Simulation summary

Calculations on CsAg3ZrTe4 in P21/m with r2SCAN+rVV10 yield a NN Zr–Te separation of 2.69 Å, a NN Ag–Te separation of 2.79 Å, a nearest-neighbour Ag–Ag distance of 2.82 Å and a NN Cs–Te separation of 3.87 Å. With r2SCAN, we obtain for Sc5Ru4Au in P4/mmm a NN Sc–Ru separation of 2.70 Å and a NN Sc–Au separation of 2.92 Å. Calculations on Zr5TiIn3 in P63/mcm with r2SCAN yield a NN Zr–In separation of 2.89 Å, a nearest-neighbour Ti–Ti distance of 3.01 Å and a nearest-neighbour Zr–Zr distance of 3.01 Å. Calculations on Tl6MgBr8 in Fm-3m with r2SCAN+rVV10 yield a NN Mg–Br separation of 2.72 Å and a NN Tl–Br separation of 3.26 Å. Calculations on Sc4Mn2Zn3C3 in C2/c with r2SCAN yield a NN Mn–C separation of 2.01 Å, a NN Sc–C separation of 2.25 Å and a nearest-neighbour Zn–Zn distance of 2.48 Å. Calculations on YAcNpO6 in P-31c with r2SCAN+U yield a NN Np–O separation of 2.07 Å, a NN Y–O separation of 2.26 Å and a NN Ac–O separation of 2.56 Å. Calculations on C13H14Cl2F6N3P in P-1 with r2SCAN+rVV10 yield a NN C–H separation of 1.07 Å, a NN C–N separation of 1.27 Å, a nearest-neighbour C–C distance of 1.36 Å, a NN P–F separation of 1.61 Å and a NN C–Cl separation of 1.73 Å. With r2SCAN+rVV10, we obtain for senarmontite (antimony trioxide) a NN Sb–O separation of 1.98 Å. With r2SCAN, we obtain for Pd6Ag2S in Fm-3m a NN Pd–S separation of 2.21 Å and a NN Pd–Ag separation of 2.95 Å. Calculations on Na2YGaCl6 in R3 with r2SCAN+rVV10 yield a NN Y–Cl separation of 2.63 Å, a NN Na–Cl separation of 2.73 Å and a NN Ga–Cl separation of 2.87 Å. Calculations on FeRhP6 in C2/m with r2SCAN yield a NN Fe–P separation of 2.24 Å, a nearest-neighbour P–P distance of 2.24 Å and a NN Rh–P separation of 2.33 Å. With r2SCAN+U+rVV10, we obtain for K3CaMn2Br9 in P-3m1 a NN Mn–Br separation of 2.63 Å, a NN Ca–Br separation of 2.80 Å and a NN K–Br separation of 3.67 Å. With r2SCAN, we obtain for Sc2CuSn6 in Cmmm a NN Cu–Sn separation of 2.72 Å, a nearest-neighbour Sn–Sn distance of 2.94 Å and a NN Sc–Sn separation of 3.13 Å. With r2SCAN, we obtain for Rb2AlH2F3 in Cmmm a NN Al–H separation of 1.70 Å, a NN Al–F separation of 1.82 Å and a NN Rb–F separation of 2.88 Å. With r2SCAN, we obtain for LaAgO3 in R-3c a NN Ag–O separation of 2.11 Å and a NN La–O separation of 2.38 Å. With r2SCAN, we obtain for Mg5Sn2 in Ibam a NN Mg–Sn separation of 2.95 Å. With r2SCAN, we obtain for Sc2Mg2Rh3 in R-3m a NN Sc–Rh separation of 2.67 Å and a NN Mg–Rh separation of 2.69 Å. Calculations on BaPt3GeP in Cmcm with r2SCAN yield a NN Pt–P separation of 2.25 Å, a NN Pt–Ge separation of 2.42 Å and a NN Ba–Pt separation of 3.15 Å. Calculations on Cs3Cu2NpCl9 in C2/m with r2SCAN+rVV10 yield a NN Cu–Cl separation of 2.36 Å, a NN Np–Cl separation of 2.66 Å and a NN Cs–Cl separation of 3.48 Å. With r2SCAN+rVV10, we obtain for CsBiCuBr6 in P1 a NN Cu–Br separation of 2.43 Å, a NN Bi–Br separation of 2.72 Å and a NN Cs–Br separation of 3.72 Å. With r2SCAN+U, we obtain for CuO in C2/m a NN Cu–O separation of 1.92 Å. With r2SCAN+rVV10, we obtain for ordered Rb3OBr0.5Cl0.5 in Cmmm a NN Rb–O separation of 2.71 Å, a NN Rb–Cl separation of 3.39 Å and a NN Rb–Br separation of 3.43 Å. With r2SCAN, we obtain for LiV2B6 in P6/mmm a nearest-neighbour B–B distance of 1.72 Å, a NN Li–B separation of 2.30 Å and a NN V–B separation of 2.30 Å. With r2SCAN+rVV10, we obtain for FrNbSe3 in P63mc a NN Nb–Se separation of 2.44 Å and a NN Fr–Se separation of 3.82 Å.